When gaseous MnCp(OH)⁻ (quintet, anion of: (cyclopentadienyl)(hydroxo)manganese) is calculated with PBE0-D3(BJ)//ωB97X-D3(BJ), the spin-state electronic energy gap (septet minus quintet) is 0.22 eV. When gaseous Cr(OH)⁻ (quintet, anion of: hydroxochromium) is calculated with PBE0-D3(BJ)//ωB97X-D3(BJ), the spin-state electronic energy gap (septet minus quintet) is 0.18 eV. We ran PBE0-D3(BJ)//ωB97X-D3(BJ) on gaseous CrMe⁻ (quintet, anion of: methylchromium) and found that its spin-state electronic energy gap (septet minus quintet) is 0.11 eV. When gaseous Mo(NH2)⁻ (quintet, anion of: amidomolybdenum) is calculated with ωB97M-V//ωB97X-D3(BJ), the spin-state electronic energy gap (septet minus quintet) is 0.37 eV. When gaseous Mo(PF3) (name: (trifluorophosphine)molybdenum) is calculated with ωB97M-V//ωB97X-D3(BJ) (remark: a ground state's spin is unsure), the spin-state electronic energy gap (septet minus quintet) is 0.00 eV. When gaseous MnF2⁻ (quintet, anion of: manganese difluoride) is calculated with ωB97M-V//ωB97X-D3(BJ), the spin-state electronic energy gap (septet minus quintet) is 0.62 eV. We ran B2GP-PLYP-D3(BJ)//ωB97X-D3(BJ) on gaseous MoMe⁻ (quintet, anion of: methylmolybdenum) (remark: spin-contaminated) and found that its spin-state electronic energy gap (septet minus quintet) is 0.32 eV. When gaseous MnCl2⁺ (quintet, cation of: manganese dichloride) is calculated with r2SCAN-D4//ωB97X-D3(BJ), the spin-state electronic energy gap (septet minus quintet) is 0.86 eV. When gaseous Mo(OEt)⁻ (quintet, anion of: ethoxomolybdenum) is calculated with B2GP-PLYP-D3(BJ)//ωB97X-D3(BJ), the spin-state electronic energy gap (septet minus quintet) is 0.25 eV. When gaseous Mo(dmae)⁻ (quintet, rearranged, anion of: (2-dimethylaminoethoxo)molybdenum) is calculated with ωB97M-V//ωB97X-D3(BJ) (remark: a ground state's spin is unsure), the spin-state electronic energy gap (septet minus quintet) is 0.25 eV. We ran PBE0-D3(BJ)//ωB97X-D3(BJ) on gaseous CrH⁻ (quintet, anion of: chromium monohydride) (remark: a ground state's spin is unsure) and found that its spin-state electronic energy gap (septet minus quintet) is -0.03 eV. When gaseous Mn(allyl)2⁻ (quintet, anion of: bis(allyl)manganese) is calculated with ωB97M-V//ωB97X-D3(BJ) (remark: a ground state's spin is unsure), the spin-state electronic energy gap (septet minus quintet) is 0.33 eV. We ran r2SCAN-D4//ωB97X-D3(BJ) on gaseous FeCl3⁺ (quintet, cation of: iron trichloride) (remark: a ground state's spin is unsure) and found that its spin-state electronic energy gap (septet minus quintet) is 0.11 eV. We ran PBE0-D3(BJ)//ωB97X-D3(BJ) on gaseous MnS⁺ (quintet, cation of: manganese monosulfide) and found that its spin-state electronic energy gap (septet minus quintet) is 0.31 eV.